DFT results

compound; symmetry; case; method; remark; result
tetragonal MoSi2Zr2; P4/mbm; (111) slab; r2SCAN; -; surface energy γ 2.29 J m-2
monoclinic Ca2O6Sr; C2/c; -; G0W0 from r²SCAN; -; calculated direct–fundamental quasiparticle gap difference (G₀W₀, electron–hole interaction neglected) 0.66 eV
monoclinic AgMg3O12P3Pd; C2/c; start: HSE06; G0W0 from HSE06 with spin-orbit coupling; -; calculated electronic band gap 4.61 eV
trigonal As7Rh12Th2; P-3; -; r2SCAN; -; volume 16.1 Å³ per atom
rhombohedral AsSbSn2; R-3m; (01-15) slab; r²SCAN+rVV10; -; surface energy γ 0.48 J m-2
trigonal P3S6Tm6Y; P-31m; (2-1-12) slab, against: TiO2; band alignment in G0W0 (on r²SCAN's bands); 4f levels left out; "G0W0 valence band offset (hole barrier) from rutile TiO2 -2.68 eV; minimum band offset relative to rutile TiO2 (G0W0) -2.68 eV"
pyrite-type platinum dibismuthide; Pa-3; -; r2SCAN; -; bulk modulus 92 GPa
stibnite-type BiSbSe3; -; scheme: MBD-FI, parts: layers; HSE06+TS (on r²SCAN+D4's structures); -; HSE06+TS exfoliation energy 17.5 meV/Å²
orthorhombic lead palladium oxide (PbPdO2); Imma; (100) slab; r2SCAN; -; r2SCAN energy change on adsorption of H2 without dissociation -0.07 eV
tetragonal Ge7Ir8SiSr3; P4mm; (001) slab; r2SCAN; -; surface energy γ 0.44 J m-2
cubic Ag2Br4Zn; Fd-3m; -; r2SCAN; -; formation energy -0.69 eV atom⁻¹
rhombohedral C31Ti30Y; R-3; -; r2SCAN; -; "density ρ 4.93 g cm⁻³; E_hull (compound itself excluded from the hull) 38 meV per atom; energy of cohesion 7.07 eV atom⁻¹; density of states at the Fermi energy 0.13 per eV per atom"
cubic HfTa3; Fm-3m; -; r²SCAN+rVV10; -; net spin moment 0.00 Bohr magnetons per atom
tetragonal Sc2Si2Zr; P4/mbm; -; r2SCAN; -; "density ρ 4.11 g cm⁻³; E_hull (compound itself excluded from the hull) 110 meV per atom; energy of cohesion 5.37 eV atom⁻¹; density of states at the Fermi energy 0.71 per eV per atom"
CsGaSe2-mC64; -; -; HSE06; -; calculated electronic band gap 2.88 eV
monoclinic Ag3O5S; Cc; -; r2SCAN; -; "density ρ 5.52 g cm⁻³; E_hull (compound itself excluded from the hull) 82 meV per atom; energy of cohesion 3.59 eV atom⁻¹"
triclinic CuK15N16O16Si16; P1; no spin; r2SCAN; -; "density ρ 3.04 g cm⁻³; energy of cohesion 5.16 eV atom⁻¹"
orthorhombic Ba6Mg2MnMo2O18Th; Immm; -; r2SCAN; -; "largest site-resolved magnetic moment 2.51 μB; saturation magnetisation μ_0M_s 0.00 T; energy of the lowest non-ferromagnetic order relative to the ferromagnetic state -3 meV per magnetic atom"
La2Pd12Au5; R-3m; -; r2SCAN; -; "density ρ 12.42 g cm⁻³; E_hull (compound itself excluded from the hull) 46 meV per atom; energy of cohesion 4.30 eV atom⁻¹; density of states at the Fermi energy 0.49 per eV per atom"
tetragonal MgTe2Zn; I-42d; -; HSE06+D3; -; formation energy -0.74 eV atom⁻¹
hexagonal BrC10Ga5Hf14Sc2; P63/mmc; -; r2SCAN; -; "modulus of rigidity (G) 114 GPa; Young's modulus E 276 GPa"
monoclinic AlCdNaP2; P2/m; -; an optimally tuned hybrid (PBE-based, with a spin-orbit correction); -; calculated optimally tuned hybrid-functional separation between the lowest direct gap and the fundamental gap 0.05 eV
tetragonal Ge3Hf4Mo; I4/mcm; (101) slab; r2SCAN; -; surface energy γ 1.91 J m-2
Ti3H; P-3m1; -; r2SCAN; -; formation energy -0.15 eV atom⁻¹